Ca3YNP2 [Immm, No. 71], +1.5% uniaxial strain along [001] by GW (G0W0@HSE06) => computed direct gap Eg,dir 1.979 eV
Zr3TiC2Ga2 [P3m1, No. 156] by PET-MAD-S 1.6 (machine-learned potential) => mean atomic volume 16.2 Å^3/atom